Simulation summary

Compound, Symmetry, Case, Method, Remark, Result
HfTi2N3, C2/m, -, PBEsol, -, "near-Fermi-level density of states (DOS, window half-width ≈ 0.4 eV) 0.384 states/eV per atom"
CaH2, "Fm-3m, No. 225", "+1% (001) biaxial strain, out-of-plane dimension fixed", HSE06, -, calculated minimum direct band gap 4.171 eV; elastic strain energy 0.895 meV/atom; mean biaxial stress (tension positive) 1.136 GPa
PtAu5, C2/m, -, PBEsol, -, V/N 16.6 Å³ per atom
AgHF2, "P63/mmc, No. 194", under biaxial strain of +0.8% in the (0001) plane, r2SCAN, -, V/N 14.0 Å³ per atom
Ni2Pt2CoRu3, "Pmmm, No. 47", -, PBEsol, -, V/N 12.7 Å³ per atom
Al8Pt3CuRu4, "I4/mmm, No. 139", -, r2SCAN-L, -, "near-Fermi-level density of states (DOS, window half-width ≈ 0.4 eV) 0.277 states/eV per atom"
BiScBa2O6, "P4/mmm, No. 123", "P4/mmm configuration, 33% heteroatomic pairs", PET-MAD-S 1.6 (machine-learned potential), -, relative energy E_rel (reference: Fm-3m ordering) 60.38 meV/atom
SnIn2Br2I4, "C2/m, No. 12", -, HSE06, -, average electron effective mass 0.33 m_0
C18H10Cl2O2S2, "P-1, No. 2", at 2 GPa, TASK, doubtful, average electron effective mass 5.04 m_0
Zr2TiPd2Ni2As4, Pm, -1.5% biaxial strain in the (001) plane, PET-OMat-S+D3(BJ) (machine-learned potential), -, elastic strain energy 5.709 meV/atom; mean biaxial stress (tension positive) -3.852 GPa
SrP3, "C2/m, No. 12", at 3 GPa, LDA, -, optical reflectivity at a wavelength of 589 nm 39.62 %; index of refraction n for 589 nm light 4.090; extinction coefficient at 589 nm 1.089; index of refraction n for 193 nm light 1.678; extinction coefficient at 193 nm 2.430
CuAgPdO4, "Imma, No. 74", under biaxial strain of +1% in the (001) plane, PBEsol, -, "near-Fermi-level density of states (DOS, window half-width ≈ 0.4 eV) 0.492 states/eV per atom; elastic strain energy 0.789 meV/atom; mean biaxial stress (tension positive) 1.194 GPa"
Nb2GaC, R3m, -, HSE06, -, V/N 14.3 Å³ per atom
HfZr2PdNi3Sb4, Pm, "+1.6% biaxial strain in the (001) plane, other dimensions held", PET-OMat-S (machine-learned potential), -, elastic strain energy 6.553 meV/atom; mean biaxial stress (tension positive) 3.206 GPa
BaCu2Ge, P63/mmc, -, r2SCAN, -, calculated density 6.352 g/cc; average nearest-neighbor distance 2.646 angstrom; lattice parameter a 4.257 angstrom; cell parameter along the c axis 11.23 angstrom; avg. NN distance at the Cu site (6 neighbors) 2.514 angstrom
CdBiAsO5, P-1, -, r2SCAN, -, V/N 14.6 Å³ per atom
ordered In0.75Ga0.25As0.5Sb0.5, "Amm2, No. 38", -, AM05, doubtful: it includes the strain energy of another functional's geometry, enthalpy of formation -0.14 eV per atom
C12H4I4O2S4, "P-1, No. 2", at 3 GPa, r2SCAN+D3(BJ), -, lowest Γ-point phonon frequency excluding acoustic modes (imaginary reported as negative) 48.37 cm-1
PtFe3Hf4, "P4/mmm, No. 123", -, r2SCAN, -, calculated band-gap energy 0.00 eV
PdHfSb, "P-62m, No. 189", -, LAK, -, calculated band-gap energy 0.00 eV
LaNi2Ge, Cmcm, -1.6% biaxial strain in the (001) plane, PBEsol, -, "near-Fermi-level density of states (DOS, window half-width ≈ 0.2 eV) 0.774 states/eV per atom; elastic strain energy 3.795 meV/atom; mean biaxial stress (tension positive) -2.247 GPa"
Rb2CaCl2I2, I4/mmm, -, PET-MAD-S 1.6 (machine-learned potential), -, enthalpy of formation -2.26 eV per atom
BiHfCa2O6, "R3, No. 146", +2% strain applied along the [1-100] axis, r2SCAN, -, "near-Fermi-level density of states (DOS, window half-width ≈ 0.2 eV) 0.367 states/eV per atom; elastic strain energy 2.899 meV/atom; uniaxial stress (+ tensile, − compressive) 3.436 GPa"
beta-acetonitrile (C2H3N), "Cmc21, No. 36", at 3 GPa, HSE12, -, average electron effective mass 0.95 m_0